First-principles data

- GdCu2Ge2 (I4/mmm, #139): r2SCAN+SOC density of states within about 0.2 eV of the Fermi level 0.229 states/eV per atom, largest spin moment on one atom 6.800 μB, largest orbital moment on one atom, in size 0.002 μB
- L10 VPt (110), t_film = 5.7 Å: WC calculated band gap 0.00 eV
- Zn2SiO4-V, B-on-Si substitution (BSi), 1-in-4 replacement: r2SCAN substitution energy 4.14 eV
- Sc2CoSi2 (C2/m), (010) surface, 3.9 Å film: PBEsol surface energy 2.11 J/m2
- Tl2Pd3Se4 (001) (Fmmm, #69), t_film = 12.0 Å: vdW-DF2 electron affinity 4.39 eV
- monoclinic InTaO4, Si-on-O substitution (SiO) (next to 1 In and 2 Ta), 1-in-16 replacement: evGW0@PBEsol calculated gap between filled and empty levels 2.194 eV
- SrYAgSTe2 (Cmcm): PBEsol lowest optical phonon at the zone centre (negative if imaginary) 50.10 cm⁻¹
- YbPdPb (P-62m, #189), Zr-on-Yb substitution (ZrYb), 1-in-9 replacement: HSE06 (remark: doubtful: it includes the strain energy of another functional's geometry) substitution energy 0.42 eV